formula  space group  system  functional  remark  result
Ga$_{3}$In$_{3}$PSb$_{5}$  Pm  +2.4% axial strain in the [001] direction  PBEsol  -  energy relative to the unstrained structure 4.444 meV atom⁻¹; σ$_{uniaxial}$ (tensile > 0) 2.023 GPa
CrV$_{6}$Ge  Pm$\bar{3}$  under uniaxial strain of +2.4% in the [001] direction, other dimensions fixed  MACE-MPA-0 (machine-learned potential)  -  energy relative to the unstrained structure 5.627 meV atom⁻¹; σ$_{uniaxial}$ (tensile > 0) 5.689 GPa
ZnCdS$_{2}$  P3m1  under biaxial strain of +2% in the (0001) plane  PET-OMAD-S+D3(BJ) (machine-learned potential)  -  energy relative to the unstrained structure 5.962 meV atom⁻¹; half-trace of the in-plane stress tensor (compression negative) 2.182 GPa
β-SnS  Cmcm  +2% biaxial strain in the (001) plane  PBEsol  -  energy relative to the unstrained structure 3.859 meV atom⁻¹; half-trace of the in-plane stress tensor (compression negative) 1.333 GPa
Ru$_{3}$Ba$_{2}$O$_{8}$  C2/m  under biaxial strain of -2.4% in the (001) plane  MACE-MPA-0 (machine-learned potential)  -  energy relative to the unstrained structure 4.276 meV atom⁻¹; half-trace of the in-plane stress tensor (compression negative) -1.806 GPa
VPd3  Pm-3m  +1% biaxial strain in the (001) plane, other dimensions held  MACE-MPA-0 (machine-learned potential)  -  energy relative to the unstrained structure 3.546 meV atom⁻¹; half-trace of the in-plane stress tensor (compression negative) 3.682 GPa
Co$_{3}$Ag$_{3}$Mo$_{2}$  Amm2  +1.5% axial strain in the [010] direction  EAM (force field)  -  energy relative to the unstrained structure 1.258 meV atom⁻¹; σ$_{uniaxial}$ (tensile > 0) 1.752 GPa
Ga4AlInN6  Cmmm  under uniaxial strain of -1.6% in the [001] direction  GFN1-xTB (tight binding)  -  energy relative to the unstrained structure 1.980 meV atom⁻¹; σ$_{uniaxial}$ (tensile > 0) -3.540 GPa
trifluoroiodomethane  Cmc2$_{1}$  under biaxial strain of +0.75% in the (010) plane  SevenNet-0+D3(BJ) (machine-learned potential)  -  energy relative to the unstrained structure 0.106 meV atom⁻¹; half-trace of the in-plane stress tensor (compression negative) 0.102 GPa
C$_{16}$H$_{11}$ClO  P1  +0.75% axial strain in the [010] direction  PET-OMat-S+D3(BJ) (machine-learned potential)  -  energy relative to the unstrained structure 0.070 meV atom⁻¹; σ$_{uniaxial}$ (tensile > 0) 0.117 GPa
Hg4ZnSe4Te  Imm2  +1% biaxial strain in the (001) plane  Stillinger-Weber (force field)  -  energy relative to the unstrained structure 1.049 meV atom⁻¹; half-trace of the in-plane stress tensor (compression negative) 0.598 GPa
B19 AuTi  Pmma  +1.5% axial strain in the [010] direction  EAM (force field)  -  energy relative to the unstrained structure 0.792 meV atom⁻¹; σ$_{uniaxial}$ (tensile > 0) 0.910 GPa
InBi  P4/nmm  +2.4% biaxial strain in the (110) plane, other dimensions held  LDA  doubtful  energy relative to the unstrained structure 9.489 meV atom⁻¹
Ba$_{6}$Se$_{4}$S  C2/m  under biaxial strain of -2% in the (100) plane  r2SCAN  -  energy relative to the unstrained structure 6.037 meV atom⁻¹; half-trace of the in-plane stress tensor (compression negative) -1.185 GPa
ZrHfI$_{4}$Cl$_{2}$  C2  under biaxial strain of -1% in the (001) plane  r2SCAN+D3(BJ)  -  energy relative to the unstrained structure 0.738 meV atom⁻¹; half-trace of the in-plane stress tensor (compression negative) -0.230 GPa
C$_{5}$H$_{5}$ClIN  P2$_{1}$/m  -2.25% axial strain in the [001] direction  MACE-MPA-0+D3(BJ) (machine-learned potential)  doubtful: it relaxed to a cell whose proportions differ from the given one's by over 8%  energy relative to the unstrained structure 0.634 meV atom⁻¹; σ$_{uniaxial}$ (tensile > 0) -0.554 GPa
Al$_{6}$Ag$_{2}$CoRu  P3m1  -3.6% (10$\bar{1}$0) biaxial strain, out-of-plane dimension fixed  SevenNet-l3i5 (machine-learned potential)  -  energy relative to the unstrained structure 44.79 meV atom⁻¹; half-trace of the in-plane stress tensor (compression negative) -13.62 GPa
IGZO  R3m  under biaxial strain of +1% in the (10$\bar{1}$0) plane  PET-MAD-S 1.6 (machine-learned potential)  -  energy relative to the unstrained structure 1.850 meV atom⁻¹; half-trace of the in-plane stress tensor (compression negative) 2.506 GPa
beta-indium monoselenide  -  under biaxial strain of -1% in the (0001) plane  rev-vdW-DF2  -  energy relative to the unstrained structure 1.461 meV atom⁻¹; half-trace of the in-plane stress tensor (compression negative) -0.762 GPa
SnBa$_{6}$O$_{8}$  Fm$\bar{3}$m  under biaxial strain of -3% in the (001) plane  PBEsol  doubtful: two programs disagree under PBEsol  energy relative to the unstrained structure 20.56 meV atom⁻¹
Ga$_{2}$Mg$_{2}$S$_{5}$  P$\bar{3}$m1  under biaxial strain of -2% in the (0001) plane  BEEF-vdW  -  energy relative to the unstrained structure 7.818 meV atom⁻¹; half-trace of the in-plane stress tensor (compression negative) -2.926 GPa
Fe$_{5}$Si  P$\bar{6}$2m  under biaxial strain of -0.5% in the (0001) plane  BLYP  doubtful  energy relative to the unstrained structure 0.430 meV atom⁻¹; half-trace of the in-plane stress tensor (compression negative) -1.512 GPa
Au$_{4}$Ti  I4/m  under biaxial strain of -1% in the (001) plane  optPBE-vdW  -  energy relative to the unstrained structure 0.984 meV atom⁻¹; half-trace of the in-plane stress tensor (compression negative) -0.897 GPa
CoPtCu5  R3m  -2.4% biaxial strain in the (0001) plane  r2SCAN  doubtful  energy relative to the unstrained structure 19.27 meV atom⁻¹